DFT results

orthorhombic Pca2₁ HfO2, (111) film, ε_xx = ε_yy = -2% | r2SCAN+rVV10 | mean Born effective charge of Hf: 5.21 e | mean Born effective charge of O: -2.60 e
polar o-phase (Pca21) HfO2 containing uncompensated O vacancies at a site concentration of 1.56%, (111) film, biaxial misfit strain +2%, Hf32O63 computational cell | r2SCAN+rVV10 | mean Born effective charge of Hf: 5.17 e | mean Born effective charge of O: -2.62 e
tetragonal Hf0.5Zr0.5O2 (P42/nmc), on a (001) polar-phase template at -1% epitaxial strain, in its own energetically favored orientation, one Hf16Zr16O64 quasirandom configuration | r2SCAN+rVV10 | mean Born effective charge of Hf: 5.33 e | mean Born effective charge of Zr: 5.41 e | mean Born effective charge of O: -2.68 e
P21/c-phase HfO2 with an uncompensated oxygen-vacancy concentration of 6.25% of oxygen sites, variable-cell relaxation to zero stress, Hf32O60 supercell | r2SCAN+rVV10 | mean Born effective charge of Hf: 4.97 e | mean Born effective charge of O: -2.65 e
Hf0.5Zr0.5O2 in the tetragonal P42/nmc phase with 6.25% anion-site N substitution and compensating vacancies on 3.12% of the O sites, zero stress, one Hf16Zr16O58N4 special quasirandom structure (SQS) | r2SCAN+rVV10 (remark: the tetragonal cell is distorted, and is tetragonal only on average; the cell is held, and may deform if free) | mean Born effective charge of Hf: 5.26 e | mean Born effective charge of Zr: 5.36 e | mean Born effective charge of O: -2.70 e | mean Born effective charge of N: -3.37 e
polar o-phase (Pca21) Hf0.25Zr0.75O2 containing uncompensated O vacancies at a site concentration of 3.12%, zero stress, one Zr24Hf8O62 special quasirandom structure (SQS) | r2SCAN+rVV10 | mean Born effective charge of Hf: 5.36 e | mean Born effective charge of Zr: 5.21 e | mean Born effective charge of O: -2.71 e
monoclinic HfO2, space group P21/c, anion-doped with nitrogen (6.25% of anion sites) and containing 3.12% compensating oxygen vacancies, variable-cell relaxation to zero stress, Hf32O58N4 supercell | r2SCAN+rVV10 | mean Born effective charge of Hf: 5.06 e | mean Born effective charge of O: -2.58 e | mean Born effective charge of N: -3.11 e
monoclinic HfO2, space group P21/c, anion-doped with nitrogen (9.38% of anion sites) and containing 4.69% compensating oxygen vacancies, variable-cell relaxation to zero stress, Hf32O55N6 supercell | r2SCAN+rVV10 | mean Born effective charge of Hf: 5.04 e | mean Born effective charge of O: -2.60 e | mean Born effective charge of N: -3.08 e
polar orthorhombic (Pca21) HfO2 with uncompensated vacancies on 3.12% of the O sites, (001) film at 0% biaxial strain, Hf32O62 cell | r2SCAN+rVV10 | mean Born effective charge of Hf: 5.13 e | mean Born effective charge of O: -2.65 e
polar o-phase (Pca21) Hf0.5Zr0.5O2 containing uncompensated O vacancies at a site concentration of 1.56%, (111) film, 0% epitaxial strain, one Hf16Zr16O63 SQS supercell | r2SCAN+rVV10 | mean Born effective charge of Hf: 5.29 e | mean Born effective charge of Zr: 5.21 e | mean Born effective charge of O: -2.67 e
P21/c-phase Hf0.25Zr0.75O2 with an uncompensated oxygen-vacancy concentration of 1.56% of oxygen sites, zero stress, one Zr24Hf8O63 special quasirandom structure (SQS) | r2SCAN+rVV10 | mean Born effective charge of Hf: 5.25 e | mean Born effective charge of Zr: 5.21 e | mean Born effective charge of O: -2.65 e
polar orthorhombic (Pca21) Hf0.5Zr0.5O2 with N on 9.38% of the anion sites and compensating vacancies on 4.69% of the O sites, stress-free, one quasi-random Hf16Zr16O55N6 cell | r2SCAN+rVV10 (remark: a more distorted form of the stress-free polar phase is lower) | mean Born effective charge of Hf: 5.20 e | mean Born effective charge of Zr: 5.22 e | mean Born effective charge of O: -2.67 e | mean Born effective charge of N: -3.28 e